Relaxed structures from a DFT study of C2H5 adsorbed on Mo(110) precovered with 10.7 F per nm²

They can include metastable forms and reference structures, such as a clean host or a free molecule. Learned potentials proposed many of the starting structures, and made any amorphous part.

A slab (C2F12H5Mo64), relaxed in rev-vdW-DF2 with the first 32 atoms held:
83
Lattice="10.9074 0 0 -3.6358 10.2836 0 0 0 25" pbc="T T F"
Mo 0 0 6
Mo 2.727 0 6
Mo 5.454 0 6
Mo 8.181 0 6
Mo -0.909 2.571 6
Mo 1.818 2.571 6
Mo 4.545 2.571 6
Mo 7.272 2.571 6
Mo -1.818 5.142 6
Mo 0.909 5.142 6
Mo 3.636 5.142 6
Mo 6.363 5.142 6
Mo -2.727 7.713 6
Mo 0 7.713 6
Mo 2.727 7.713 6
Mo 5.454 7.713 6
Mo 0.909 1.285 8.226
Mo 3.636 1.285 8.226
Mo 6.363 1.285 8.226
Mo 9.089 1.285 8.226
Mo 0 3.856 8.226
Mo 2.727 3.856 8.226
Mo 5.454 3.856 8.226
Mo 8.181 3.856 8.226
Mo -0.909 6.427 8.226
Mo 1.818 6.427 8.226
Mo 4.545 6.427 8.226
Mo 7.272 6.427 8.226
Mo -1.818 8.998 8.226
Mo 0.909 8.998 8.226
Mo 3.636 8.998 8.226
Mo 6.363 8.998 8.226
Mo -0.004 0.008 10.434
Mo 10.002 2.557 10.438
Mo 3.649 5.129 10.415
Mo 9.078 5.123 10.431
Mo 8.176 7.711 10.444
Mo 1.835 10.267 10.415
Mo 4.546 2.541 10.457
Mo 1.827 2.568 10.498
Mo 7.268 2.572 10.477
Mo 0.928 5.123 10.467
Mo 6.367 5.138 10.542
Mo 0.016 7.697 10.475
Mo 2.737 7.687 10.474
Mo 5.477 7.714 10.529
Mo -0.907 10.279 10.478
Mo 4.541 10.268 10.488
Mo 9.195 1.28 12.583
Mo 2.797 3.81 12.639
Mo -0.065 3.932 12.607
Mo 5.419 3.868 12.623
Mo -0.893 6.482 12.592
Mo 0.97 8.964 12.601
Mo -1.834 9.063 12.563
Mo 3.858 1.146 12.663
Mo 0.813 1.217 12.716
Mo 6.349 1.243 12.685
Mo 8.358 3.829 12.684
Mo 2.027 6.236 12.669
Mo 4.488 6.355 12.669
Mo 6.487 8.98 12.735
Mo 3.648 9.113 12.651
Mo 7.513 6.472 12.75
F 1.209 2.995 14.021
F -0.6 8.148 14.032
F 2.284 0.433 14.086
F 6.655 2.894 14.053
F 0.322 5.59 14.09
F 2.048 7.908 14.092
F 4.779 8.019 14.05
F 3.784 2.749 14.192
F 5.419 5.324 14.2
F 7.001 0.119 14.33
F 8.089 5.126 14.312
F 7.256 7.787 14.356
C 10.167 0.671 14.6
H 0.322 0.72 14.913
H 6.237 9.927 14.911
H 8.332 1.713 15.309
H 9.83 2.679 15.431
C 9.41 1.665 15.509
H 9.511 1.342 16.561

A slab (C2F12H5Mo64), relaxed in rev-vdW-DF2 with the first 32 atoms held:
83
Lattice="10.9074 0 0 -3.6358 10.2836 0 0 0 25" pbc="T T F"
Mo 0 0 6
Mo 2.727 0 6
Mo 5.454 0 6
Mo 8.181 0 6
Mo -0.909 2.571 6
Mo 1.818 2.571 6
Mo 4.545 2.571 6
Mo 7.272 2.571 6
Mo -1.818 5.142 6
Mo 0.909 5.142 6
Mo 3.636 5.142 6
Mo 6.363 5.142 6
Mo -2.727 7.713 6
Mo 0 7.713 6
Mo 2.727 7.713 6
Mo 5.454 7.713 6
Mo 0.909 1.285 8.226
Mo 3.636 1.285 8.226
Mo 6.363 1.285 8.226
Mo 9.089 1.285 8.226
Mo 0 3.856 8.226
Mo 2.727 3.856 8.226
Mo 5.454 3.856 8.226
Mo 8.181 3.856 8.226
Mo -0.909 6.427 8.226
Mo 1.818 6.427 8.226
Mo 4.545 6.427 8.226
Mo 7.272 6.427 8.226
Mo -1.818 8.998 8.226
Mo 0.909 8.998 8.226
Mo 3.636 8.998 8.226
Mo 6.363 8.998 8.226
Mo 4.543 2.546 10.448
Mo 9.988 2.571 10.434
Mo 3.639 5.124 10.402
Mo 9.084 5.152 10.433
Mo 0.021 7.711 10.446
Mo 2.732 7.694 10.442
Mo 8.161 7.718 10.418
Mo 1.817 10.26 10.415
Mo 7.259 10.28 10.437
Mo 1.819 2.568 10.504
Mo 7.288 2.564 10.532
Mo 0.93 5.119 10.473
Mo 5.477 7.705 10.53
Mo -0.895 10.279 10.459
Mo 4.564 10.27 10.541
Mo 6.373 5.127 10.557
Mo -0.945 6.512 12.531
Mo -1.758 9.02 12.525
Mo 3.829 1.19 12.638
Mo 0.836 1.331 12.607
Mo -0.023 3.943 12.595
Mo 5.364 3.905 12.624
Mo 1.989 6.368 12.615
Mo 3.598 9.043 12.626
Mo 6.287 1.242 12.658
Mo 2.796 3.823 12.669
Mo 4.462 6.377 12.664
Mo 0.973 8.901 12.686
Mo 9.284 1.275 12.768
Mo 8.349 3.837 12.754
Mo 7.523 6.479 12.782
Mo 6.515 8.999 12.784
F 1.175 3 14.048
F 4.759 7.989 14.047
F 1.99 0.337 14.066
F 6.447 2.837 14.059
F 7.206 0.218 14.21
F 3.665 2.619 14.23
F 5.319 5.324 14.218
F -0.102 5.488 14.151
F 8.958 2.572 14.346
F 7.946 5.127 14.33
F 9.828 0.001 14.379
F 7.226 7.776 14.373
H 0.159 9.408 14.45
C 1.804 7.855 14.551
H 1.683 6.768 14.797
H 2.772 8.159 14.967
C 0.682 8.656 15.169
H -0.15 8.049 15.546
H 1.044 9.349 15.942

A slab (C2F12H5Mo64), relaxed in rev-vdW-DF2 with the first 32 atoms held:
83
Lattice="10.9074 0 0 -3.6358 10.2836 0 0 0 25" pbc="T T F"
Mo 0 0 6
Mo 2.727 0 6
Mo 5.454 0 6
Mo 8.181 0 6
Mo -0.909 2.571 6
Mo 1.818 2.571 6
Mo 4.545 2.571 6
Mo 7.272 2.571 6
Mo -1.818 5.142 6
Mo 0.909 5.142 6
Mo 3.636 5.142 6
Mo 6.363 5.142 6
Mo -2.727 7.713 6
Mo 0 7.713 6
Mo 2.727 7.713 6
Mo 5.454 7.713 6
Mo 0.909 1.285 8.226
Mo 3.636 1.285 8.226
Mo 6.363 1.285 8.226
Mo 9.089 1.285 8.226
Mo 0 3.856 8.226
Mo 2.727 3.856 8.226
Mo 5.454 3.856 8.226
Mo 8.181 3.856 8.226
Mo -0.909 6.427 8.226
Mo 1.818 6.427 8.226
Mo 4.545 6.427 8.226
Mo 7.272 6.427 8.226
Mo -1.818 8.998 8.226
Mo 0.909 8.998 8.226
Mo 3.636 8.998 8.226
Mo 6.363 8.998 8.226
Mo 2.729 0.005 10.444
Mo 10.891 0.011 10.415
Mo -1.809 5.13 10.416
Mo 3.657 5.127 10.427
Mo 1.841 10.276 10.408
Mo -0.902 2.568 10.523
Mo 1.813 2.574 10.502
Mo 4.548 2.568 10.472
Mo 7.273 2.569 10.498
Mo 0.928 5.134 10.475
Mo 6.376 5.131 10.484
Mo 0.028 7.692 10.469
Mo 2.732 7.705 10.466
Mo 5.453 7.713 10.499
Mo 8.18 7.701 10.454
Mo 4.556 10.277 10.514
Mo -1.888 9.042 12.469
Mo 3.766 1.107 12.604
Mo -0.877 6.426 12.615
Mo 4.555 6.427 12.606
Mo 0.917 8.992 12.597
Mo 0.975 1.2 12.741
Mo 6.289 1.249 12.689
Mo 9.242 1.174 12.66
Mo -0.083 3.849 12.651
Mo 5.397 3.771 12.694
Mo 2.762 3.906 12.686
Mo 8.229 3.945 12.704
Mo 2.025 6.272 12.665
Mo 7.507 6.345 12.659
Mo 6.439 9.004 12.741
Mo 3.624 9.067 12.671
F 5.803 5.54 14.045
F -0.649 8.2 13.988
F 6.765 2.96 14.103
F 1.277 3.103 14.076
F 0.471 5.801 14.124
F 2.044 7.974 14.072
F 4.824 8.067 14.091
F 7.382 7.74 14.243
F 6.787 0.052 14.33
F 2.537 0.946 14.276
F 4.01 3.569 14.31
F 9.514 3.891 14.348
H 8.477 1.735 14.543
C 10.315 0.439 14.566
H 0.394 0.822 14.904
H 6.673 9.678 14.933
C 9.204 1.223 15.244
H 8.548 0.575 15.837
H 9.591 2.058 15.837

A slab (C2F12H5Mo64), relaxed in rev-vdW-DF2 with the first 32 atoms held:
83
Lattice="10.9074 0 0 -3.6358 10.2836 0 0 0 25" pbc="T T F"
Mo 0 0 6
Mo 2.727 0 6
Mo 5.454 0 6
Mo 8.181 0 6
Mo -0.909 2.571 6
Mo 1.818 2.571 6
Mo 4.545 2.571 6
Mo 7.272 2.571 6
Mo -1.818 5.142 6
Mo 0.909 5.142 6
Mo 3.636 5.142 6
Mo 6.363 5.142 6
Mo -2.727 7.713 6
Mo 0 7.713 6
Mo 2.727 7.713 6
Mo 5.454 7.713 6
Mo 0.909 1.285 8.226
Mo 3.636 1.285 8.226
Mo 6.363 1.285 8.226
Mo 9.089 1.285 8.226
Mo 0 3.856 8.226
Mo 2.727 3.856 8.226
Mo 5.454 3.856 8.226
Mo 8.181 3.856 8.226
Mo -0.909 6.427 8.226
Mo 1.818 6.427 8.226
Mo 4.545 6.427 8.226
Mo 7.272 6.427 8.226
Mo -1.818 8.998 8.226
Mo 0.909 8.998 8.226
Mo 3.636 8.998 8.226
Mo 6.363 8.998 8.226
Mo 7.269 2.551 10.443
Mo 0.894 5.139 10.41
Mo 6.378 5.134 10.408
Mo -0.897 10.271 10.431
Mo 4.557 10.262 10.426
Mo 5.437 0.001 10.47
Mo -0.908 2.571 10.508
Mo 1.813 2.561 10.45
Mo 4.555 2.582 10.48
Mo -1.796 5.127 10.541
Mo 3.655 5.134 10.474
Mo -2.705 7.705 10.503
Mo 0.012 7.719 10.464
Mo 2.726 7.71 10.491
Mo 5.472 7.702 10.483
Mo 7.259 10.281 10.462
Mo 1.067 1.237 12.591
Mo 6.528 1.201 12.604
Mo 2.663 3.948 12.557
Mo 8.139 3.887 12.597
Mo 4.779 6.277 12.648
Mo 1.827 6.411 12.594
Mo -1.87 9.009 12.624
Mo 3.571 9.043 12.631
Mo 3.626 1.197 12.709
Mo 9.033 1.222 12.68
Mo 5.527 3.787 12.654
Mo -0.674 6.345 12.684
Mo 7.203 6.375 12.695
Mo 0.916 9.138 12.717
Mo 6.445 9.089 12.702
Mo 0.172 3.856 12.796
F 9.23 2.838 14.046
F 3.866 3.014 14.01
F 4.82 8.057 14.03
F 3.139 5.619 14.072
F -0.689 8.017 14.099
F 2.164 8.023 14.072
F 7.599 8.01 14.124
F 6.345 2.582 14.234
F 8.031 5.273 14.227
F 9.709 0.13 14.318
F 0.775 2.405 14.293
F -0.205 5.158 14.395
C 4.214 0.274 14.712
H 4.993 1 14.998
H 1.023 9.577 14.97
H -1.44 10.004 15.433
H 2.542 1.464 15.524
C 2.985 0.464 15.617
H 3.295 0.35 16.671

A slab (C2F12H5Mo64), relaxed in rev-vdW-DF2 with the first 32 atoms held:
83
Lattice="10.9074 0 0 -3.6358 10.2836 0 0 0 25" pbc="T T F"
Mo 0 0 6
Mo 2.727 0 6
Mo 5.454 0 6
Mo 8.181 0 6
Mo -0.909 2.571 6
Mo 1.818 2.571 6
Mo 4.545 2.571 6
Mo 7.272 2.571 6
Mo -1.818 5.142 6
Mo 0.909 5.142 6
Mo 3.636 5.142 6
Mo 6.363 5.142 6
Mo -2.727 7.713 6
Mo 0 7.713 6
Mo 2.727 7.713 6
Mo 5.454 7.713 6
Mo 0.909 1.285 8.226
Mo 3.636 1.285 8.226
Mo 6.363 1.285 8.226
Mo 9.089 1.285 8.226
Mo 0 3.856 8.226
Mo 2.727 3.856 8.226
Mo 5.454 3.856 8.226
Mo 8.181 3.856 8.226
Mo -0.909 6.427 8.226
Mo 1.818 6.427 8.226
Mo 4.545 6.427 8.226
Mo 7.272 6.427 8.226
Mo -1.818 8.998 8.226
Mo 0.909 8.998 8.226
Mo 3.636 8.998 8.226
Mo 6.363 8.998 8.226
Mo 7.261 2.561 10.442
Mo 0.92 5.133 10.404
Mo 6.353 5.14 10.414
Mo -0.889 10.263 10.427
Mo 4.551 10.269 10.429
Mo 5.43 -0.001 10.473
Mo 10.901 0 10.465
Mo 1.823 2.547 10.453
Mo -0.897 2.566 10.491
Mo 4.546 2.585 10.501
Mo -1.802 5.129 10.475
Mo 3.658 5.133 10.535
Mo -2.728 7.712 10.482
Mo 0.021 7.697 10.488
Mo 2.744 7.707 10.508
Mo 5.465 7.721 10.459
Mo 1.099 1.187 12.605
Mo 6.521 1.243 12.607
Mo 2.689 3.908 12.589
Mo 8.121 3.942 12.559
Mo -0.67 6.254 12.644
Mo 7.294 6.439 12.596
Mo -1.869 9.012 12.625
Mo 3.574 9.032 12.624
Mo 3.608 1.182 12.728
Mo 9.037 1.234 12.665
Mo 0.083 3.774 12.658
Mo 1.757 6.336 12.704
Mo 4.763 6.38 12.661
Mo 0.956 9.131 12.743
Mo 6.409 9.08 12.686
Mo 5.613 3.881 12.782
F 3.851 2.904 14.014
F 9.288 2.955 14.01
F -0.63 7.982 14.037
F 8.572 5.594 14.065
F 2.176 7.953 14.099
F 4.799 8.108 14.081
F 7.609 8.073 14.109
F 0.828 2.514 14.233
F 9.796 0.196 14.291
F 6.339 2.495 14.293
F 2.507 5.23 14.275
F 5.236 5.206 14.374
C 4.199 0.229 14.725
H 4.949 0.976 15.025
H 1.041 9.546 14.981
H -1.445 9.885 15.424
H 2.48 1.357 15.521
C 2.954 0.37 15.616
H 3.254 0.266 16.674

A slab (F12Mo64), relaxed in rev-vdW-DF2 with the first 32 atoms held:
76
Lattice="10.9074 0 0 -3.6358 10.2836 0 0 0 25" pbc="T T F"
Mo 0 0 6
Mo 2.727 0 6
Mo 5.454 0 6
Mo 8.181 0 6
Mo -0.909 2.571 6
Mo 1.818 2.571 6
Mo 4.545 2.571 6
Mo 7.272 2.571 6
Mo -1.818 5.142 6
Mo 0.909 5.142 6
Mo 3.636 5.142 6
Mo 6.363 5.142 6
Mo -2.727 7.713 6
Mo 0 7.713 6
Mo 2.727 7.713 6
Mo 5.454 7.713 6
Mo 0.909 1.285 8.226
Mo 3.636 1.285 8.226
Mo 6.363 1.285 8.226
Mo 9.089 1.285 8.226
Mo 0 3.856 8.226
Mo 2.727 3.856 8.226
Mo 5.454 3.856 8.226
Mo 8.181 3.856 8.226
Mo -0.909 6.427 8.226
Mo 1.818 6.427 8.226
Mo 4.545 6.427 8.226
Mo 7.272 6.427 8.226
Mo -1.818 8.998 8.226
Mo 0.909 8.998 8.226
Mo 3.636 8.998 8.226
Mo 6.363 8.998 8.226
Mo 10.894 0.006 10.423
Mo 9.986 2.581 10.415
Mo 3.649 5.125 10.416
Mo -1.82 5.154 10.425
Mo -0.003 7.698 10.426
Mo 2.751 7.68 10.426
Mo 8.162 7.724 10.412
Mo -0.918 10.28 10.444
Mo 1.829 10.258 10.422
Mo 4.541 2.541 10.458
Mo 1.833 2.562 10.494
Mo 7.289 2.567 10.549
Mo 0.928 5.121 10.46
Mo 6.364 5.141 10.571
Mo 5.452 7.716 10.579
Mo 4.55 10.278 10.566
Mo 0.965 8.938 12.507
Mo 0.828 1.368 12.603
Mo 2.808 3.742 12.635
Mo -0.061 3.933 12.583
Mo 5.374 3.898 12.634
Mo 1.91 6.311 12.568
Mo -0.963 6.578 12.556
Mo -1.734 9.037 12.57
Mo 3.782 1.1 12.709
Mo 6.238 1.227 12.696
Mo 7.46 6.48 12.718
Mo 6.517 9.043 12.69
Mo 9.281 1.321 12.76
Mo 8.376 3.887 12.766
Mo 4.372 6.385 12.756
Mo 3.472 8.929 12.776
F 0.294 5.679 14.024
F 1.965 0.359 14.073
F 6.327 2.769 14.105
F 1.143 3.042 14.055
F 3.629 2.558 14.222
F 6.991 0.116 14.271
F 7.841 5.136 14.318
F 5.135 5.211 14.271
F 6.736 7.646 14.251
F 4.113 7.759 14.344
F 5.926 10.194 14.301
F 8.847 2.546 14.355
